Relaxed structures from a DFT study of these cases:
- tetrakis(dimethylamido)hafnium adsorbed on a full inhibitor layer of aniline (bound by aniline → C6H6N* + ½ H2; 3.7 per nm²) on bare Cu(110)
- the reaction Hf(NMe2)4 → C8H23HfN4* + H* (by C-H scission; Hf(NMe2)4 = tetrakis(dimethylamido)hafnium) at a full inhibitor layer of aniline (bound by aniline → C6H6N* + ½ H2; 3.7 per nm²) on bare Cu(110)
- the reaction [C6H5N]H* + Hf(NMe2)4 → [C6H5N]Hf(NMe2)3* + HNMe2 (Hf(NMe2)4 = tetrakis(dimethylamido)hafnium) at a full inhibitor layer of aniline (bound by aniline → C6H6N* + ½ H2; 3.7 per nm²) on bare Cu(110)
- the reaction Hf(NMe2)4 → Hf(NMe2)3* + NMe2* (Hf(NMe2)4 = tetrakis(dimethylamido)hafnium) at a full inhibitor layer of aniline (bound by aniline → C6H6N* + ½ H2; 3.7 per nm²) on bare Cu(110)
- tetrakis(dimethylamido)hafnium adsorbed on a full inhibitor layer of aniline (bound by aniline → C6H6N* + ½ H2; 3.7 per nm²), less one molecule per cell, on bare Cu(110)
- the reaction Hf(NMe2)4 → C8H23HfN4* + H* (by C-H scission; Hf(NMe2)4 = tetrakis(dimethylamido)hafnium) at a full inhibitor layer of aniline (bound by aniline → C6H6N* + ½ H2; 3.7 per nm²), less one molecule per cell, on bare Cu(110)
- the reaction Hf(NMe2)4 → Hf(NMe2)3* + NMe2* (Hf(NMe2)4 = tetrakis(dimethylamido)hafnium) at a full inhibitor layer of aniline (bound by aniline → C6H6N* + ½ H2; 3.7 per nm²), less one molecule per cell, on bare Cu(110)
- the reaction [C6H5N]H* + Hf(NMe2)4 → [C6H5N]Hf(NMe2)3* + HNMe2 (Hf(NMe2)4 = tetrakis(dimethylamido)hafnium) at a full inhibitor layer of aniline (bound by aniline → C6H6N* + ½ H2; 3.7 per nm²), less one molecule per cell, on bare Cu(110)

They can include metastable forms and reference structures, such as a clean host or a free molecule. Learned potentials proposed many of the starting structures, and made any amorphous part.

A slab (C24Cu72H35HfN6), relaxed in r2SCAN+rVV10 with the first 24 atoms held:
138
Lattice="10.07 0 0 0 10.6809 0 0 0 27.5" pbc="T T F"
Cu 1.259 1.78 6
Cu 3.776 1.78 6
Cu 6.294 1.78 6
Cu 8.811 1.78 6
Cu 1.259 5.34 6
Cu 3.776 5.34 6
Cu 6.294 5.34 6
Cu 8.811 5.34 6
Cu 1.259 8.901 6
Cu 3.776 8.901 6
Cu 6.294 8.901 6
Cu 8.811 8.901 6
Cu 0 0 7.259
Cu 2.518 0 7.259
Cu 5.035 0 7.259
Cu 7.552 0 7.259
Cu 0 3.56 7.259
Cu 2.518 3.56 7.259
Cu 5.035 3.56 7.259
Cu 7.552 3.56 7.259
Cu 0 7.121 7.259
Cu 2.518 7.121 7.259
Cu 5.035 7.121 7.259
Cu 7.552 7.121 7.259
Cu 1.26 1.788 8.503
Cu 3.776 1.783 8.505
Cu 6.289 1.784 8.494
Cu 8.814 1.786 8.486
Cu 1.26 5.332 8.493
Cu 3.771 5.328 8.502
Cu 6.294 5.335 8.484
Cu 8.815 5.335 8.487
Cu 1.26 8.902 8.484
Cu 3.779 8.904 8.491
Cu 6.291 8.904 8.479
Cu 8.812 8.903 8.454
Cu 2.52 0.019 9.747
Cu 7.55 0.027 9.75
Cu 5.034 3.554 9.749
Cu 7.552 7.104 9.748
Cu 0.003 0.015 9.759
Cu 5.042 0.022 9.801
Cu 2.51 3.531 9.815
Cu 7.553 3.56 9.753
Cu 10.068 3.557 9.78
Cu 2.525 7.123 9.766
Cu 5.028 7.103 9.77
Cu 10.066 7.124 9.766
Cu 6.286 8.877 10.947
Cu 8.794 8.918 10.898
Cu 6.288 1.783 11.038
Cu 3.752 5.31 11.021
Cu 1.26 5.385 10.988
Cu 6.279 5.364 11.039
Cu 8.807 5.354 11.023
Cu 1.281 8.901 10.99
Cu 3.795 8.946 10.976
Cu 1.241 1.749 11.061
Cu 3.794 1.758 11.091
Cu 8.828 1.795 11.053
Cu 7.566 0.028 12.188
Cu 5.022 3.567 12.159
Cu 7.537 3.575 12.164
Cu 10.06 3.613 12.241
Cu 2.519 7.14 12.225
Cu 4.995 7.124 12.237
Cu 0.004 7.186 12.22
Cu 7.552 7.157 12.192
Cu 10.057 10.581 12.224
Cu 2.536 10.673 12.178
Cu 2.501 3.505 12.32
Cu 5.122 10.576 12.366
N 1.192 4.057 13.74
N 3.74 7.511 13.744
H 1.373 5.056 13.813
H 3.674 8.514 13.908
N 6.429 10.354 13.925
H 4.338 4.955 14.143
C 7.341 8.047 14.112
C 7.49 9.477 14.053
H 7.685 2.98 14.226
C 8.831 9.998 14.211
H 0.489 1.588 14.27
H 4.314 1.562 14.333
C 8.473 7.209 14.259
H 6.347 7.655 14.313
C 9.785 7.751 14.332
H 8.915 0.378 14.433
C 9.933 9.152 14.388
H 2.838 0.615 14.471
H 8.33 6.157 14.488
H 0.832 9.575 14.636
H 0.538 7.123 14.66
C 0.875 3.554 14.999
H 6.728 4.257 15.033
C 3.704 6.837 14.964
C 3.543 1.251 15.064
C 4.062 5.483 15.055
C 0.488 2.217 15.157
C 7.419 3.415 15.207
H 2.995 2.161 15.34
H 8.345 3.816 15.636
Hf 6.116 0.526 15.798
H 1.233 5.402 16.048
N 6.836 2.405 16.055
C 0.913 4.369 16.14
C 3.33 7.499 16.145
H 3.058 8.55 16.093
N 4.126 0.567 16.185
H 4.344 3.783 16.309
C 4.073 4.833 16.277
C 0.154 1.713 16.402
H 9.935 0.672 16.501
H 5.748 8.492 16.508
H 2.345 10.461 17.011
H 7.347 7.992 17.08
C 3.236 0.363 17.297
C 6.51 8.681 17.272
N 6.934 10.068 17.258
C 6.695 2.88 17.426
C 0.588 3.857 17.387
C 3.74 5.509 17.449
C 3.359 6.843 17.369
C 0.205 2.527 17.531
H 6.157 3.835 17.475
H 2.861 1.313 17.703
H 7.678 3.026 17.894
H 6.137 2.157 18.035
H 8.834 9.744 18.12
H 3.754 10.501 18.091
H 6.06 8.405 18.236
H 8.201 0.713 18.265
H 0.642 4.506 18.254
H 3.085 7.387 18.268
C 7.92 10.341 18.275
H 3.756 4.994 18.402
H 10.036 2.128 18.51
H 7.541 10.095 19.278
